DFT results

Calculations on Ba5CaSi2O2 (space group No. 44) with GGA-PBEsol yield a highest zone-center phonon frequency of the computed cell of 322.0 1/cm. With DFT-LDA, we obtain for KAlSe2 (space group No. 122) a highest zone-center phonon frequency of the computed cell of 383.7 1/cm. Calculations on HfTiV4Mn6 (space group I4/mmm) with SevenNet-0 (machine-learned potential) yield a highest zone-center phonon frequency of the computed cell of 252.9 1/cm and an E_mix (ref. TiV2Mn3 and HfV2Mn3, both P4/mmm) of 7.686 meV per atom. Calculations on LaAu4In (space group No. 216) with MACE-MPA-0 (machine-learned potential) yield a highest zone-center phonon frequency of the computed cell of 170.9 1/cm. Calculations on ordered Ca0.5Sr0.5Au2 (space group No. 12) with PET-OMat-S (machine-learned potential) yield a highest zone-center phonon frequency of the computed cell of 172.3 1/cm. Calculations on Zn2Sn3O8 (space group No. 12) with r²SCAN+D3(BJ) yield a highest zone-center phonon frequency of the computed cell of 685.1 1/cm. Calculations on Cd2Hg2ZnSTe4 (space group No. 8) with GGA-PBEsol yield a highest zone-center phonon frequency of the computed cell of 288.0 1/cm and an E_mix (ref. Cd4ZnSTe4 and Hg4ZnSTe4, both Cm) of 5.921 meV per atom. With r2SCAN meta-GGA, we obtain for SrLaI5 (space group No. 15) a highest zone-center phonon frequency of the computed cell of 138.8 1/cm. Calculations on rutile TiO2 (space group P42/mnm) with HSE06 hybrid DFT yield a highest zone-center phonon frequency of the computed cell of 828.8 1/cm. With GGA-PBEsol, we obtain for La2O2S (space group Pnnm) a highest zone-center phonon frequency of the computed cell of 557.5 1/cm. Calculations on LaCr2Ge2C (space group No. 123) with GGA-PBEsol (remark: doubtful: the cells may be in different spin or electronic states, so their differences needn't come from the stated change) yield a highest zone-center phonon frequency of the computed cell of 627.1 1/cm. Calculations on MgScNS (space group No. 123) with GGA-PBEsol yield a highest zone-center phonon frequency of the computed cell of 505.8 1/cm. With MACE-MPA-0+D3(BJ) (machine-learned potential), we obtain for MgAlGaO4 (space group No. 36) a highest zone-center phonon frequency of the computed cell of 748.5 1/cm and an E_mix (ref. MgAl2O4 and MgGa2O4, both Cmcm) of 3.334 meV per atom. With SevenNet-0 (machine-learned potential), we obtain for Sr2ZnCuO4 (space group No. 38) a highest zone-center phonon frequency of the computed cell of 540.9 1/cm and an E_mix (ref. SrZnO2 and SrCuO2, both Cmcm) of 16.24 meV per atom. With r2SCAN meta-GGA, we obtain for Ba5CaSr2Ta4O18 (space group No. 174) a highest zone-center phonon frequency of the computed cell of 821.4 1/cm. Calculations on Hg2MgZn3S6 (space group No. 8) with HSE06 hybrid DFT yield a highest zone-center phonon frequency of the computed cell of 356.9 1/cm and an E_mix (ref. HgZn2S3 and HgMg2S3, both R3m) of 3.079 meV per atom. Calculations on MgBeSn2P2As2 (space group No. 1) with HSE06 hybrid DFT yield a highest zone-center phonon frequency of the computed cell of 531.9 1/cm and an E_mix (ref. BeSnPAs and MgSnPAs, both Cc) of 26.38 meV per atom. With r2SCAN meta-GGA, we obtain for NaKInGaF6 (space group No. 216) a highest zone-center phonon frequency of the computed cell of 538.7 1/cm. Calculations on KAlTe2 (space group I4/mcm) with DFT-LDA yield a highest zone-center phonon frequency of the computed cell of 340.7 1/cm. With PET-MAD-S 1.6 (machine-learned potential), we obtain for Sn3SeTeS (space group C2) (remark: doubtful: the cells may differ in a second way, such as a distortion that only some of them made, so their differences needn't come from the stated change) a highest zone-center phonon frequency of the computed cell of 178.1 1/cm. Calculations on Ti6Nb2PdPt3 (space group No. 107) with PET-OMAD-S (machine-learned potential) yield a highest zone-center phonon frequency of the computed cell of 277.6 1/cm. Calculations on RbK2Ag3Sb2 (space group No. 166) with r2SCAN meta-GGA yield a highest zone-center phonon frequency of the computed cell of 200.0 1/cm and an E_mix (ref. K3Ag3Sb2 and Rb3Ag3Sb2, both R-3m) of -12.79 meV per atom. With GGA-PBEsol, we obtain for ZrO2 (space group No. 12) a highest zone-center phonon frequency of the computed cell of 804.7 1/cm. Calculations on LaAlSeS (space group No. 6) with GGA-PBEsol yield a highest zone-center phonon frequency of the computed cell of 333.5 1/cm and an E_mix (ref. LaAlSe2 and LaAlS2, both Pm) of 34.48 meV per atom. Calculations on CsAuZnTe2 (space group No. 67) with r2SCAN meta-GGA yield a highest zone-center phonon frequency of the computed cell of 189.8 1/cm. With SevenNet-0 (machine-learned potential), we obtain for CuAuSn2Sb2 (space group No. 115) a highest zone-center phonon frequency of the computed cell of 106.8 1/cm and an E_mix (ref. AuSnSb and CuSnSb, both F-43m) of 1.026 meV per atom. Calculations on YSe2 (space group No. 129) with PET-MAD-S 1.6 (machine-learned potential) yield a highest zone-center phonon frequency of the computed cell of 216.3 1/cm. With r2SCAN meta-GGA, we obtain for RuGa3 (space group No. 136) a highest zone-center phonon frequency of the computed cell of 315.2 1/cm. With HSE06 hybrid DFT, we obtain for Cd2MgHg2ZnS6 (space group No. 8) a highest zone-center phonon frequency of the computed cell of 352.8 1/cm and an E_mix (ref. Cd2Hg3ZnS6 and Cd2Mg3ZnS6, both Cm) of 0.387 meV per atom. With PET-MAD-S 1.6 (machine-learned potential), we obtain for Sc2Pd2AgAu (space group No. 38) a highest zone-center phonon frequency of the computed cell of 240.9 1/cm and an E_mix (ref. ScPdAg and ScPdAu, both I4mm) of -3.901 meV per atom. Calculations on AlGaSe5 (space group No. 82) with HSE06 hybrid DFT yield a highest zone-center phonon frequency of the computed cell of 387.6 1/cm and an E_mix (ref. Ga2Se5 and Al2Se5, both I4/m) of 1.247 meV per atom. With r²SCAN+D3(BJ), we obtain for zinc-blende BeSe (space group No. 216) a highest zone-center phonon frequency of the computed cell of 621.4 1/cm.